Computed values

Q: What does r²SCAN+D3(BJ)-ATM give for the Au(V) defect (10-fold site) in O7 Sr1 V3 [Pmmn] (Au doping level: 8.33%)?
A: The M_tot per cell is 8 Bohr magnetons and the largest local spin magnetic moment μ_spin is 0.773 Bohr magnetons.

Task: estimate the r²SCAN+D3(BJ) result for the Ge(As) defect in As1 Ba2 Bi1 Cd1 [Cmc2₁] (on 1 of 6 sublattice sites).
Answer: M_tot per cell 0.909 Bohr magnetons and largest local spin magnetic moment μ_spin 0.302 Bohr magnetons

Q: What does PBEsol give for the Gd(Ca) defect in PbCl2-type CaF₂ (on 1 of 8 sublattice sites) (remark: doubtful)?
A: The M_tot per cell is 6.248 Bohr magnetons and the largest local spin magnetic moment μ_spin is 6.254 Bohr magnetons.

Q: What does r²SCAN+rVV10 give for a neutral Zn vacancy (site 2 of 3) in Zn3Al2O6 [R3m] (44-atom cell)?
A: The M_tot per cell is 1.999 Bohr magnetons and the largest local spin magnetic moment μ_spin is 0.445 Bohr magnetons.

Q: What does rVV10 give for Rh substituting for Zn in ZnTe [P6422] (1 in 12) (remark: doubtful: the moment doesn't fit the electron count, so bands are partly filled on this k-mesh)?
A: The M_tot per cell is 0.883 Bohr magnetons and the largest local spin magnetic moment μ_spin is 0.483 Bohr magnetons.

Q: What does PBEsol give for the Mn(W) defect in wolframite-type MgWO₄ (on 1 of 4 sublattice sites)?
A: The M_tot per cell is 1 Bohr magnetons and the largest local spin magnetic moment μ_spin is 0.858 Bohr magnetons.

Q: What does PBEsol give for the Re(Nb) defect in trigonal LiNbO₃ (on 1 of 8 sublattice sites)?
A: The M_tot per cell is 2 Bohr magnetons and the largest local spin magnetic moment μ_spin is 0.836 Bohr magnetons.

Q: What does r²SCAN+rVV10 give for a neutral Li-on-Ge antisite in Li2CoGeS4 [Pc] (32-atom cell)?
A: The M_tot per cell is 15 Bohr magnetons and the largest local spin magnetic moment μ_spin is 2.568 Bohr magnetons.

Task: estimate the PBEsol result for the Sc(Ge)⁰ defect in Ge2 O7 Sc1 Y1 [C2] (33-atom simulation cell).
Answer: M_tot per cell 1 Bohr magnetons and largest local spin magnetic moment μ_spin 0.202 Bohr magnetons

Task: estimate the N12 result for the Ga(Nb) defect in rhombohedral perovskite KNbO₃ (on 1 of 9 sublattice sites).
Answer: M_tot per cell 1.998 Bohr magnetons and largest local spin magnetic moment μ_spin 0.101 Bohr magnetons

Task: estimate the r²SCAN+D3(BJ)-ATM result for the Lu(Hf) defect in Hf1 S3 [P2₁/m] (on 1 of 8 sublattice sites) (remark: doubtful: the moment doesn't fit the electron count, so bands are partly filled on this k-mesh).
Answer: M_tot per cell 0.888 Bohr magnetons and largest local spin magnetic moment μ_spin 0.072 Bohr magnetons

Task: estimate the LAK result for the Cl(S) defect (site 2 of 5) in Cd4 Mg1 S5 [Cm] (on 1 of 15 sublattice sites) (remark: doubtful).
Answer: M_tot per cell 0.003 Bohr magnetons and largest local spin magnetic moment μ_spin 0.000 Bohr magnetons

Task: estimate the PBEsol result for the Ti(Sr)⁰ defect in O6 Sr2 Ti1 Zr1 [I4/m] (30-atom simulation cell) (remark: doubtful: the moment doesn't fit the electron count, so bands are partly filled on this k-mesh).
Answer: M_tot per cell 1.875 Bohr magnetons and largest local spin magnetic moment μ_spin 0.811 Bohr magnetons

Task: estimate the PBEsol result for Bi substituting for Te in Cs2TeO3 [P3] (1 in 6).
Answer: M_tot per cell 1 Bohr magnetons and largest local spin magnetic moment μ_spin 0.234 Bohr magnetons

Task: estimate the r²SCAN+rVV10 result for Mn substituting for Cu in orthorhombic CuGeO3 [Pmma] (1 in 6) (remark: not the ground state).
Answer: M_tot per cell 8.002 Bohr magnetons and largest local spin magnetic moment μ_spin 3.430 Bohr magnetons

Q: What does r²SCANh give for the Sc(Ca) defect in Ca1 O1 (Sc doping level: 6.25%) (remark: doubtful)?
A: The M_tot per cell is 0.250 Bohr magnetons and the largest local spin magnetic moment μ_spin is 0.107 Bohr magnetons.

Task: estimate the vdW-DF-C09 result for the V(K)⁰ defect (4-fold site) in K3 Ni1 O2 [P4₁2₁2] (24-atom simulation cell).
Answer: M_tot per cell 5 Bohr magnetons and largest local spin magnetic moment μ_spin 0.889 Bohr magnetons

Task: estimate the PBEsol result for a neutral F vacancy in KLiRhF6 [P312] (27-atom cell).
Answer: M_tot per cell 2 Bohr magnetons and largest local spin magnetic moment μ_spin 0.495 Bohr magnetons

Q: What does r2SCAN give for the Ge(O) defect (site 2 of 2) in Ni4 O8 Sr1 [R-3m] (on 1 of 16 sublattice sites) (remark: doubtful: the moment doesn't fit the electron count, so bands are partly filled on this k-mesh)?
A: The M_tot per cell is 5.339 Bohr magnetons and the largest local spin magnetic moment μ_spin is 1.294 Bohr magnetons.

Task: estimate the r²SCAN+rVV10 result for a neutral As vacancy (4-fold site) in FeAs2O [Pmc21] (32-atom cell).
Answer: M_tot per cell 1 Bohr magnetons and largest local spin magnetic moment μ_spin 3.254 Bohr magnetons

Q: What does PBEsol give for the V(Sb)⁰ defect (5-fold site) in a sheet of Bi1 Ga1 Sb2 Se6 (20-atom simulation cell)?
A: The M_tot per cell is 1 Bohr magnetons and the largest local spin magnetic moment μ_spin is 0.249 Bohr magnetons.

Q: What does PBEsol give for a neutral Y vacancy in YAuO2 [P63/mmc] (32-atom cell)?
A: The M_tot per cell is 2.998 Bohr magnetons and the largest local spin magnetic moment μ_spin is 0.225 Bohr magnetons.

Task: estimate the r2SCAN result for the Gd(Hf) defect in Hf1 O2 [P4₂/nmc] (on 1 of 8 sublattice sites).
Answer: M_tot per cell 6 Bohr magnetons and largest local spin magnetic moment μ_spin 6.816 Bohr magnetons

Q: What does RS-DDH give for Ga substituting for Sn in HfSnO4 [P-421m] (1 in 4) (remark: doubtful)?
A: The M_tot per cell is 1 Bohr magnetons.